First-principles data

DD-r²SCAN predicts that O-site N in monoclinic hafnium(IV) oxide in P21/c (at the O site with 3 Hf neighbors (average distance 2.08 Å), spin moment 0 μB in the +3 charge state and 1 μB in the +2 charge state, with the +2 charge state in a metastable structure) (remark: one charge is never the lowest (negative U)) has a mass-weighted atomic displacement between the relaxed +3 and +2 charge states of 5.41 amu^½ Å and a peak atomic displacement for the +3/+2 charge-state pair of 0.82 Å. DD-r²SCAN predicts that a S–Cl defect pair (S_{Si}–Cl_{i}) in elemental silicon (net magnetization 0 μB (q = +1), 1 μB (q = 0)) (remark: it has rearranged away from the named sites) has a mass-weighted atomic displacement between the relaxed +1 and 0 charge states of 7.26 amu^½ Å and a peak atomic displacement for the +1/0 charge-state pair of 0.84 Å. DD-r²SCAN gives N-site Se in beta-trisilicon tetranitride (at the N site with 3 Si neighbors (average distance 1.73 Å), spin moment 0 μB in the +1 charge state and 1 μB in the 0 charge state, with the +1 charge state in a metastable structure) (remark: one charge is never the lowest (negative U)) a mass-weighted atomic displacement between the relaxed +1 and 0 charge states of 4.86 amu^½ Å and a peak atomic displacement for the +1/0 charge-state pair of 0.78 Å. DD-r²SCAN gives a silicon divacancy (V_{Si}–V_{Si}) in 4H-carborundum in P63mc (Si_k–Si_k site pair, M(q = -1) = 3 μ_B, M(q = -2) = 4 μ_B) (remark: the same atoms are lower as another defect; the spin is unsure; the pair isn't bound at some charges) a mass-weighted atomic displacement between the relaxed -1 and -2 charge states of 3.44 amu^½ Å and a peak atomic displacement for the -1/-2 charge-state pair of 0.47 Å.